Calculated properties

Calculations on MgB4O7 in Ama2 with r²SCAN+rVV10 yield a bulk modulus of 210 GPa.
With r2SCAN, we obtain for Cr3BC in Pnma, no. 62 (spin-unpolarized) an energy of formation of -0.04 eV/atom.
With r2SCAN, we obtain for the (311) surface of Mn2PdSi in Fm-3m (remark: perhaps lowered by a distortion) a surface energy of 1.62 J/m2.
Calculations on Os3O6H in Pmn2_1, no. 31 with r2SCAN yield a bulk modulus of 236 GPa.
With r²SCAN+rVV10, we obtain for HfAuBiTe4 in P-3m1, no. 164 an energy of formation of -0.41 eV/atom.
Calculations on Sn2BiNa7O10 in C2, no. 5 (start: HSE06) with GW (G0W0 from HSE06) yield a calculated band gap of 3.41 eV.
With r2SCAN, we obtain for Ir2Ta in I4_1/amd, no. 141 a density of 20.57 g/cm³, an energy above competing phases of -5 meV/atom, a cohesive energy of 8.12 eV/atom and a states at Fermi level of 0.38 per eV per atom.
Calculations on the (001) surface of C26H26O2N10S14 in P-1 with the study of adsorption in HSE06 (starting from r²SCAN's structures) yield an adsorption energy of H2O by HSE06 of -0.28 eV.
With r2SCAN, we obtain for Ga5Ti3Ba in P2_1/m, no. 11 a density of 5.79 g/cm³, an energy above competing phases of 58 meV/atom, a cohesive energy of 3.85 eV/atom and a states at Fermi level of 0.60 per eV per atom.
With r²SCAN+rVV10, we obtain for monazite-type CrPbO4 a shear modulus of 19 GPa and a Young's modulus of 49 GPa.
Calculations on LiAlH4 in P21212 with r2SCAN yield an energy of formation of -0.20 eV/atom. Experiment gives LiAlH4 (monoclinic, P21/c) a formation enthalpy of -117 kJ/mol, or -0.202 eV/atom (298.15 K).
Calculations on Ga3YO6 in P4_2/nmc, no. 137 with PET-MAD, harmonic, on a structure that the potential relaxed and DFT didn't yield a lowest optical phonon at Γ (negative if imaginary) by a learned potential of 43 cm⁻¹, a highest phonon at Γ without the LO shift by a learned potential of 686 cm⁻¹, a lowest phonon among the waves that double the cell (negative if imaginary) by a learned potential of 51 cm⁻¹, a most imaginary phonon (negative, or 0 if there is none) by a learned potential of 0 cm⁻¹, a top of the phonon spectrum by a learned potential of 730 cm⁻¹ and a mean phonon frequency by a learned potential of 361 cm⁻¹.
With r²SCAN+rVV10, we obtain for Bi4Cd2Mg3Ba in P-3m1, no. 164 an energy of formation of -0.41 eV/atom.
With r²SCAN+rVV10, we obtain for LaZrF7 in C2/m a volume of 14.0 Å³/atom.
With r²SCAN+rVV10, we obtain for V2RuO7 in Cmmm, no. 65 a calculated least direct gap of 0.56 eV.
With r2SCAN, we obtain for Au2HfO5 in Pmn21 a volume of 12.7 Å³/atom.
With the RPA on the bulk modulus (on r²SCAN's orbitals), we obtain for Pd2HgPb in Fm-3m a bulk modulus by the RPA of 119 GPa.
Calculations on CoAs in P63/mmc with r²SCAN+rVV10 (remark: the magnetic order is undecided) yield a net moment of 0.00 μB/atom.
With r2SCAN, we obtain for ScYSr3As4 in Cmc2_1, no. 36 a net moment of 0.00 μB/atom.
Calculations on InSi in P-3m1, no. 164 with r2SCAN yield a density of 4.98 g/cm³, a cohesive energy of 3.53 eV/atom and a states at Fermi level of 0.21 per eV per atom.
With r2SCAN, we obtain for HfSi3 in I4/mmm an energy of formation of -0.04 eV/atom.
With diffusion Monte Carlo on cohesion (with LDA's fixed nodes), we obtain for CaCl2F8 in C2/m, no. 12 a cohesive energy by diffusion Monte Carlo of 2.32 eV per atom.
With r²SCAN+rVV10, we obtain for RhSbTeO6 in P2_1, no. 4 an energy of formation of -1.22 eV/atom.
Calculations on Ag2S2O5 in P21/m with r²SCAN+rVV10 yield a density of 4.66 g/cm³, an energy above competing phases of 126 meV/atom and a cohesive energy of 3.84 eV/atom.